Simulation summary

DFT-LDA predicts that the (010) surface of Ca2SiO4 (space group C2/c) (11.0 Å film) has an EA of 2.85 eV.